Calculated properties

formula	system	method	remark	result
H3O⁺-assisted Si–O bond cleavage by H3PO4 in the low-k organosilicate cluster model Si(CH3)2(OH)-OSi(OH)3 in aqueous solution	associative mechanism, 3 additional explicit waters, preformed etchant complex at 1 mol/L	ωB97M-V/SMD//B3LYP-D4	this method missed its lab check	E_el(reactant complex) − E_el(separated reactants) -67.8 kJ/mol; electronic energy of TS1 (Si–O bond formation) relative to the isolated reactants -21.2 kJ/mol; adduct-intermediate electronic energy measured from the reactants at infinite separation -29.4 kJ/mol; electronic energy of TS2 (Si–O bond cleavage and 2 H transfers) relative to separated reactants 28.2 kJ/mol; E_elec(PC) rel. to isolated reactants -55.8 kJ/mol
aqueous Si–N bond breaking in Si(OH)2F–NHSiH3 (model cluster for silicon nitride) by the HO2⁻ ion without breaking its O–O bond	3 additional explicit water molecules, 1 M etchant, associative mechanism	ωB97M-V/SMD//B3LYP-D4	this method missed its lab check	E_el(reactant complex) − E_el(separated reactants) -84.7 kJ/mol; electronic energy of TS1 (Si–O bond formation) relative to the isolated reactants -66.9 kJ/mol; first-intermediate (adduct) electronic energy relative to the free reactants -96.1 kJ/mol; second-step (H transfer) transition-state electronic energy relative to the reactants at infinite separation -52.0 kJ/mol; electronic energy ΔE of intermediate 2 (adduct) referenced to the free reactants -59.6 kJ/mol; electronic energy of the silicon–nitrogen bond cleavage transition state (TS3) referenced to the infinitely separated reactants -46.0 kJ/mol
Si-H bond oxidation by H2O2 together with NH3 in water, with the Si(SiH3)F2-H cluster representing silicon	extra explicit H2O: 3, etchant: 1 M and preassociated, oxidation: multistep	ωB97M-V/SMD//B3LYP-D4	this method missed its lab check	E_el(reactant complex) − E_el(separated reactants) -31.1 kJ/mol; electronic energy of the first saddle point (Si–O bond making with H transfer) relative to the separated-reactant asymptote -26.5 kJ/mol; adduct-intermediate electronic energy measured from the reactants at infinite separation -82.8 kJ/mol; E_elec(PC) rel. to isolated reactants -548.9 kJ/mol
the aqueous cleavage of the Si-N bond of Si(OH)2F-NHSiH3 (a cluster model of silicon nitride) by H2PO4⁻	3 further explicit waters, etchant at 1 mol/L, associative path	ωB97M-V/SMD//B3LYP-D4	this method missed its lab check	E_el(reactant complex) − E_el(separated reactants) -54.2 kJ/mol; electronic energy of TS1 (Si–O bond formation) relative to the isolated reactants -50.2 kJ/mol; first-intermediate (adduct) electronic energy relative to the free reactants -62.6 kJ/mol; second-step (H transfer) transition-state electronic energy relative to the reactants at infinite separation -27.1 kJ/mol; electronic energy ΔE of intermediate 2 (adduct) referenced to the free reactants -76.6 kJ/mol; electronic energy of the silicon–nitrogen bond cleavage transition state (TS3) referenced to the infinitely separated reactants -57.7 kJ/mol
the aqueous cleavage of the Si-C bond of Si(OH)-CH2 at a corner of the cage Si4(CH2)6, whose other corners bear H (a cluster model of SiC) by acid hydrolysis with H3O⁺	3 further explicit waters, etchant at 1 mol/L, dissociative path	ωB97M-V/SMD//B3LYP-D4	this method missed its lab check; probably too high, as the hydronium must stay beside the bond	E_el(reactant complex) − E_el(separated reactants) -36.7 kJ/mol; electronic energy of the first transition state relative to the separated reactants (Si-C breaks and 3 H transfers) 98.1 kJ/mol; electronic energy of the intermediate relative to the separated reactants (with the bond broken and nothing in its place) 15.4 kJ/mol; E_elec(PC) rel. to isolated reactants -102.1 kJ/mol
aqueous cleavage of the Ti-N bond of Ti(OOH)(OH)2-NHTi(OH)3 (a cluster model of titanium nitride in peroxide) by HF with H3O⁺	3 additional explicit water molecules, 1 M preassociated etchant, incoming ligand binds to the metal first	ωB97M-V/SMD//B3LYP-D4	this method missed its lab check; includes the metal's uptake of water; the metal may hold too few waters; forms with a further bridge, which can be much lower, were left out	E_el(reactant complex) − E_el(separated reactants) -150.7 kJ/mol; electronic energy of TS1 (Ti–F bond formation) relative to the isolated reactants -105.6 kJ/mol; ΔE_el of the intermediate vs. separated reactants (scissile bond intact, new non-aqua ligand on the metal) -181.2 kJ/mol; electronic energy of TS2 (Ti-N bond cleavage) relative to the separated reactants -135.4 kJ/mol; E_elec(PC) rel. to isolated reactants -268.3 kJ/mol
Ge-H bond oxidation of GeH3-H by H2O2/HF in water	3 extra explicit H2O, preassociated etchant at 1 mol/L, concerted oxidation	ωB97M-V/SMD//B3LYP-D4	this method missed its lab check	E_el(reactant complex) − E_el(separated reactants) -12.1 kJ/mol; E_elec(PC) rel. to isolated reactants -392.0 kJ/mol
F⁻-mediated oxidation of the Ge-H linkage of cluster GeH(SiH3)2-H (SiGe model) by H2O2 in H2O	3 extra explicit H2O, preassociated etchant at 1 mol/L, concerted oxidation	ωB97M-V/SMD//B3LYP-D4	this method missed its lab check	E_el(reactant complex) − E_el(separated reactants) -21.2 kJ/mol; E_elec(PC) rel. to isolated reactants -386.6 kJ/mol
Ta–O bond cleavage in TaO(OH)2-OTaO(OH)2 (a cluster model of Ta2O5) by HF in aqueous solution	no further explicit solvent waters, etchant at 1 M, metal binds the new group first	ωB97M-V/SMD//B3LYP-D4	this method missed its lab check; includes the metal's uptake of water; the metal may hold too few waters; forms with a further bridge, which can be much lower, were left out	E_el(reactant complex) − E_el(separated reactants) -37.2 kJ/mol; electronic energy of the first saddle point (Ta–F bond making with H transfer) relative to the separated-reactant asymptote -44.6 kJ/mol; ΔE_el of the intermediate vs. separated reactants (scissile bond intact, new non-aqua ligand on the metal) -110.5 kJ/mol; electronic energy of TS2 (Ta-O bond cleavage) relative to the separated reactants -42.8 kJ/mol; E_elec(PC) rel. to isolated reactants -51.7 kJ/mol
Si–H bond breaking in the silicon cluster model SiH2(SiH3)–H by the F⁻ anion and NH4⁺ cation in aqueous solution	associative mechanism, 3 additional explicit waters, preformed etchant complex at 1 mol/L	ωB97M-V/SMD//B3LYP-D4	this method missed its lab check	E_el(reactant complex) − E_el(separated reactants) -19.4 kJ/mol; electronic energy of TS1 (Si–F bond formation) relative to the isolated reactants 6.8 kJ/mol; adduct-intermediate electronic energy measured from the reactants at infinite separation 1.7 kJ/mol; electronic energy of the second transition state (Si–H bond breaking with hydrogen transfer) with respect to the isolated reactants 53.4 kJ/mol; E_elec(PC) rel. to isolated reactants -54.6 kJ/mol
the aqueous oxidation of the Si-H bond of Si(SiH3)3-H (a cluster model of silicon) by HO2⁻	2 further explicit waters, etchant at 1 mol/L, multistep oxidation	ωB97M-V/SMD//B3LYP-D4	this method missed its lab check	E_el(reactant complex) − E_el(separated reactants) -31.0 kJ/mol; electronic energy of TS1 (Si–O bond formation) relative to the isolated reactants -28.2 kJ/mol; adduct-intermediate electronic energy measured from the reactants at infinite separation -38.9 kJ/mol; E_elec(PC) rel. to isolated reactants -459.7 kJ/mol
HF2⁻-induced Si-H bond rupture in the SiH2(GeH3)-H cluster of SiGe, with NH4⁺, in water	associative mechanism, 3 additional explicit waters, preformed etchant complex at 1 mol/L	ωB97M-V/SMD//B3LYP-D4	this method missed its lab check	E_el(reactant complex) − E_el(separated reactants) -21.3 kJ/mol; electronic energy of TS1 (Si–F bond formation and 2 H transfers) relative to the separated reactants 23.5 kJ/mol; adduct-intermediate electronic energy measured from the reactants at infinite separation 9.2 kJ/mol; electronic energy of the second transition state (Si–H bond breaking with hydrogen transfer) with respect to the isolated reactants 28.1 kJ/mol; E_elec(PC) rel. to isolated reactants -90.0 kJ/mol
solution-phase oxidation of the Ge-Ge linkage of GeH(OH)2-GeH3 (a molecular cluster representing germanium) by H2O2 together with NH3 in water	extra explicit H2O: 3, etchant: 1 M and preassociated, oxidation: multistep	ωB97M-V/SMD//B3LYP-D4	this method missed its lab check	E_el(reactant complex) − E_el(separated reactants) -46.0 kJ/mol; electronic energy of the first saddle point (Ge–O bond making with H transfer) relative to the separated-reactant asymptote -15.0 kJ/mol; adduct-intermediate electronic energy measured from the reactants at infinite separation -29.7 kJ/mol; ΔE_TS2 vs. isolated reactants, Ge-O formation + Ge-Ge scission + O-O scission + H transfer 38.0 kJ/mol; E_elec(PC) rel. to isolated reactants -421.1 kJ/mol
the aqueous oxidation of the Si-Si bond of SiH(SiH3)F-SiH3 (a cluster model of silicon) by ClO⁻	3 further explicit waters, etchant at 1 mol/L, multistep oxidation	ωB97M-V/SMD//B3LYP-D4	this method missed its lab check	E_el(reactant complex) − E_el(separated reactants) -39.4 kJ/mol; adduct-intermediate electronic energy measured from the reactants at infinite separation -74.2 kJ/mol; electronic energy of the second transition state relative to the separated reactants (Si-O forms, Si-Si breaks and O-Cl breaks) -34.8 kJ/mol; E_elec(PC) rel. to isolated reactants -570.2 kJ/mol
wet-etch step in which aqueous F⁻ breaks the Si-Ge bond of the SiGe cluster model Si(GeH3)(SiH3)(OH)-GeH3	3 additional explicit water molecules, 1 M etchant, associative mechanism	ωB97M-V/SMD//B3LYP-D4	this method missed its lab check	E_el(reactant complex) − E_el(separated reactants) -49.6 kJ/mol; first-intermediate (adduct) electronic energy relative to the free reactants -45.2 kJ/mol; electronic energy of IM2 (bond cleaved, new group attached to the centre) with respect to the isolated reactants -40.4 kJ/mol; electronic energy ΔE of the third TS (transfer of H) measured from the isolated reactants -10.0 kJ/mol; E_elec(PC) rel. to isolated reactants -102.5 kJ/mol
oxidation of the Si–H bond in the silicon cluster model Si(SiH3)2(OH)–H by ClO⁻ in aqueous solution	extra explicit H2O: 3, etchant: 1 mol/L, reaction type: multistep oxidation	ωB97M-V/SMD//B3LYP-D4	this method missed its lab check	E_el(reactant complex) − E_el(separated reactants) -45.2 kJ/mol; electronic energy of TS1 (Si–O bond formation) relative to the isolated reactants -41.6 kJ/mol; adduct-intermediate electronic energy measured from the reactants at infinite separation -49.4 kJ/mol; electronic energy of the second transition state relative to the separated reactants (H-O forms, Si-H breaks and O-Cl breaks) 4.0 kJ/mol; E_elec(PC) rel. to isolated reactants -480.9 kJ/mol
the aqueous cleavage of the Si-O bond of Si(C(CH3)3)(CH3)2-OSiH3 (a cluster model of a silylated oxide or low-k film) by HF	3 further explicit waters, etchant at 1 mol/L, direct path with no adduct	ωB97M-V/SMD//B3LYP-D4	this method missed its lab check	E_el(reactant complex) − E_el(separated reactants) -28.0 kJ/mol; ΔE_elec of the TS relative to the reactant asymptote, Si-F forms, Si-O breaks, 4 H transfers 58.2 kJ/mol; E_elec(PC) rel. to isolated reactants -40.4 kJ/mol
the aqueous cleavage of the Si-H bond of SiH(GeH3)2-H (a cluster model of SiGe) by HF2⁻ with NH4⁺	3 further explicit waters, etchant at 1 mol/L, its parts already together, associative path	ωB97M-V/SMD//B3LYP-D4	this method missed its lab check	E_el(reactant complex) − E_el(separated reactants) -25.4 kJ/mol; electronic energy of TS1 (Si–F bond formation and 2 H transfers) relative to the separated reactants 19.0 kJ/mol; adduct-intermediate electronic energy measured from the reactants at infinite separation 6.1 kJ/mol; electronic energy of the second transition state (Si–H bond breaking with hydrogen transfer) with respect to the isolated reactants 35.8 kJ/mol; E_elec(PC) rel. to isolated reactants -81.8 kJ/mol
Ge–O bond cleavage in Ge(OGeH3)2(OH)-OGeH3 (a cluster model of GeO2) by HF in aqueous solution	3 additional explicit water molecules, 1 M etchant, associative mechanism	ωB97M-V/SMD//B3LYP-D4	this method missed its lab check	E_el(reactant complex) − E_el(separated reactants) -43.4 kJ/mol; electronic energy of TS1 (Ge–F bond formation) relative to the isolated reactants -17.1 kJ/mol; first-intermediate (adduct) electronic energy relative to the free reactants -43.8 kJ/mol; second-step (H transfer) transition-state electronic energy relative to the reactants at infinite separation -37.6 kJ/mol; electronic energy ΔE of intermediate 2 (adduct) referenced to the free reactants -62.6 kJ/mol; electronic energy change from the isolated reactants to intermediate 3 (adduct) -61.8 kJ/mol
aqueous oxidation of the Si-Ge bond of Si(OH)-Ge at a corner of a ten-atom cage cut from silicon and capped with H, as on a (111) face, with Si elsewhere (a cluster model of SiGe) by H2O2	extra explicit H2O: 3, etchant: 1 mol/L, reaction type: multistep oxidation	ωB97M-V/SMD//B3LYP-D4	this method missed its lab check	E_el(reactant complex) − E_el(separated reactants) -41.9 kJ/mol; electronic energy of the first saddle point (Si–O bond making with H transfer) relative to the separated-reactant asymptote 18.2 kJ/mol; first-intermediate (adduct) electronic energy relative to the free reactants 14.9 kJ/mol; second-step (H transfer) transition-state electronic energy relative to the reactants at infinite separation 29.6 kJ/mol; electronic energy ΔE of intermediate 2 (adduct) referenced to the free reactants 13.6 kJ/mol; electronic energy of the third transition state relative to the separated reactants (Ge-O forms, Si-Ge breaks, O-O breaks and 3 H transfers) 38.4 kJ/mol
reaction of the SiGe model cluster SiH3-GeH3 with HF2⁻ and NH4⁺ in water that breaks the Si–Ge bond	associative mechanism, 3 additional explicit waters, preformed etchant complex at 1 mol/L	ωB97M-V/SMD//B3LYP-D4	this method missed its lab check	E_el(reactant complex) − E_el(separated reactants) -20.6 kJ/mol; electronic energy of TS1 (Si–F bond formation and 2 H transfers) relative to the separated reactants 22.9 kJ/mol; first-intermediate (adduct) electronic energy relative to the free reactants 9.1 kJ/mol; electronic energy of IM2 (bond cleaved, new group attached to the centre) with respect to the isolated reactants 25.4 kJ/mol; electronic energy ΔE of the third TS (transfer of H) measured from the isolated reactants 37.0 kJ/mol; E_elec(PC) rel. to isolated reactants -109.6 kJ/mol
reaction SiF3-SiH(SiH3)2 + HF (Si-Si cleavage, aqueous, Si cluster model)	3 additional explicit water molecules, 1 M etchant, associative mechanism	ωB97M-V/SMD//B3LYP-D4	this method missed its lab check	E_el(reactant complex) − E_el(separated reactants) -29.5 kJ/mol; electronic energy of the first saddle point (Si–F bond making with H transfer) relative to the separated-reactant asymptote -25.9 kJ/mol; first-intermediate (adduct) electronic energy relative to the free reactants -60.8 kJ/mol; TS2 electronic energy referenced to the free reactants (Si-Si bond-breaking step) 36.5 kJ/mol; electronic energy of IM2 (bond cleaved, new group attached to the centre) with respect to the isolated reactants 30.7 kJ/mol; E_elec(PC) rel. to isolated reactants -151.4 kJ/mol
aqueous cleavage of the Si-O bond of Si-OH at a bridgehead of the cage Si(OSiH2O)3SiH (a cluster model of SiO2) by OH⁻	3 additional explicit water molecules, 1 M etchant, associative mechanism	ωB97M-V/SMD//B3LYP-D4	this method missed its lab check	E_el(reactant complex) − E_el(separated reactants) -97.8 kJ/mol; electronic energy of the first saddle point (Si–O bond making with H transfer) relative to the separated-reactant asymptote -32.0 kJ/mol; adduct-intermediate electronic energy measured from the reactants at infinite separation -89.1 kJ/mol; electronic energy of TS2 (Si-O bond cleavage) relative to the separated reactants -25.9 kJ/mol; E_elec(PC) rel. to isolated reactants -98.2 kJ/mol
the aqueous cleavage of the Si-H bond of SiH-H on an edge of a ten-atom cage cut from silicon and capped with H, as on a (100) face (a cluster model of silicon) by acid hydrolysis with H3O⁺	3 further explicit waters, etchant at 1 mol/L, direct path with no adduct	ωB97M-V/SMD//B3LYP-D4	this method missed its lab check; probably too high, as the hydronium must stay beside the bond	E_el(reactant complex) − E_el(separated reactants) -22.3 kJ/mol; ΔE_el of the TS relative to the separated reactants, concerted Si-O formation, Si-H breaking and 2 H transfers 79.0 kJ/mol; E_elec(PC) rel. to isolated reactants -49.2 kJ/mol
H3O⁺-mediated In–P bond hydrolysis in In(OH)2(H2O)–PH2 (InP cluster model) in aqueous solution	hydrolytic pathway, 1 M etchant, 4 added explicit waters	ωB97M-V/SMD//B3LYP-D4	this method missed its lab check; includes the metal's uptake of water; the metal may hold too few waters	E_el(reactant complex) − E_el(separated reactants) -125.1 kJ/mol; first transition-state electronic energy relative to separated reactants (H-transfer step) -19.2 kJ/mol; electronic energy of the intermediate relative to the separated reactants (with the bond whole and no new group other than water on the metal) -84.6 kJ/mol; electronic energy of TS2 (In-P bond cleavage) relative to the separated reactants -68.3 kJ/mol; E_elec(PC) rel. to isolated reactants -81.6 kJ/mol
cleavage of the Zr–O bond by aqueous HF2⁻ in the Zr(OH)3-OZr(OH)3 cluster model of ZrO2	no further explicit solvent waters, etchant at 1 M, metal binds the new group first	ωB97M-V/SMD//B3LYP-D4	this method missed its lab check; includes the metal's uptake of water; the metal may hold too few waters; with so few waters the separated reactants lie too high, so the etchant seems too reactive; forms with a further bridge, which can be much lower, were left out	E_el(reactant complex) − E_el(separated reactants) -49.3 kJ/mol; electronic energy of the first saddle point (Zr–F bond making with H transfer) relative to the separated-reactant asymptote -45.8 kJ/mol; electronic energy change from the separated reactants to the first intermediate (metal bearing a new group other than water, bond still intact) -116.7 kJ/mol; electronic energy change from the separated reactants to the second transition state, in which a new Zr–F bond is formed -92.3 kJ/mol; electronic energy ΔE of intermediate 2 measured from the isolated reactants, with the bond retained and a new non-aqua ligand on the metal -168.6 kJ/mol; electronic energy ΔE of the third TS (transfer of H) measured from the isolated reactants -97.0 kJ/mol
H3O⁺-assisted aqueous hydrolysis of the Al-O bond in the Al silicate cluster Al(OH)2(H2O)-OSi(OH)3	hydrolytic pathway, 1 M etchant, 3 added explicit waters	ωB97M-V/SMD//B3LYP-D4	this method missed its lab check; includes the metal's uptake of water; the metal may hold too few waters; forms with a further bridge, which can be much lower, were left out	E_el(reactant complex) − E_el(separated reactants) -106.3 kJ/mol; E_elec(PC) rel. to isolated reactants -84.3 kJ/mol
Si–N bond cleavage by F⁻ in the silicon nitride cluster model SiF3-N(SiH3)2 in aqueous solution	microsolvated with 1 extra H2O, 1 mol·L⁻¹ etchant, associative (via adduct)	ωB97M-V/SMD//B3LYP-D4	this method missed its lab check; with so few waters the separated reactants lie too high, so the etchant seems too reactive	E_el(reactant complex) − E_el(separated reactants) -11.6 kJ/mol; electronic energy of TS1 (Si–F bond formation) relative to the isolated reactants -11.3 kJ/mol; first-intermediate (adduct) electronic energy relative to the free reactants -129.8 kJ/mol; electronic energy change from the separated reactants to the second transition state, in which a new Si–O bond is formed -103.4 kJ/mol; electronic energy ΔE of intermediate 2 (adduct) referenced to the free reactants -112.1 kJ/mol; electronic energy ΔE of the third TS (transfer of H) measured from the isolated reactants -60.8 kJ/mol
Si-H bond breaking of SiH2(GeH3)-H, modeling SiGe, through acid hydrolysis with H3O⁺ in aqueous medium	extra explicit H2O: 3, etchant: 1 mol/L, pathway: direct, no adduct	ωB97M-V/SMD//B3LYP-D4	this method missed its lab check; probably too high, as the hydronium must stay beside the bond	E_el(reactant complex) − E_el(separated reactants) -19.8 kJ/mol; ΔE_el of the TS relative to the separated reactants, concerted Si-O formation, Si-H breaking and 3 H transfers 78.1 kJ/mol; E_elec(PC) rel. to isolated reactants -47.5 kJ/mol
Si-H bond oxidation of SiH3-H by H2O2/NH3 in water	extra explicit H2O: 3, etchant: 1 M and preassociated, oxidation: multistep	ωB97M-V/SMD//B3LYP-D4	this method missed its lab check	E_el(reactant complex) − E_el(separated reactants) -14.1 kJ/mol; electronic energy of TS1 (Si–O bond formation) relative to the isolated reactants 5.6 kJ/mol; adduct-intermediate electronic energy measured from the reactants at infinite separation -0.8 kJ/mol; SCF energy of TS2 relative to the separated reactants, H-O bond making, Si-H and O-O bond rupture with H transfer 62.4 kJ/mol; E_elec(PC) rel. to isolated reactants -452.7 kJ/mol
Si–Ge bond oxidation in SiF3-Ge(GeH3)3 (SiGe cluster model) by aqueous H2O2	extra explicit H2O: 3, etchant: 1 mol/L, reaction type: multistep oxidation	ωB97M-V/SMD//B3LYP-D4	this method missed its lab check	E_el(reactant complex) − E_el(separated reactants) -26.5 kJ/mol; electronic energy of the first saddle point (Si–O bond making with H transfer) relative to the separated-reactant asymptote -20.4 kJ/mol; adduct-intermediate electronic energy measured from the reactants at infinite separation -32.4 kJ/mol; relative electronic energy of TS2 (Ge-O forming, Si-Ge breaking, O-O breaking, H transfer) vs. separated reactants 8.2 kJ/mol; E_elec(PC) rel. to isolated reactants -497.3 kJ/mol
In–As bond oxidation in In(OH)2(H2O)-AsH2 (InAs cluster model) by aqueous H2O2	1 extra explicit H2O, 1 M etchant, multistep oxidation	ωB97M-V/SMD//B3LYP-D4	this method missed its lab check; includes the metal's uptake of water; the metal may hold too few waters	E_el(reactant complex) − E_el(separated reactants) -66.3 kJ/mol; electronic energy of the first intermediate relative to the separated reactants (with the bond whole and no new group other than water on the metal after the oxidant has split) -312.7 kJ/mol; electronic energy change from the separated reactants to the second transition state, in which a new In–O bond is formed -296.7 kJ/mol; electronic energy of the second intermediate relative to the separated reactants (with the bond whole and a new group other than water on the metal after the oxidant has split) -307.3 kJ/mol; electronic energy of the indium–arsenic bond cleavage transition state (TS3) referenced to the infinitely separated reactants -298.1 kJ/mol; E_elec(PC) rel. to isolated reactants -324.1 kJ/mol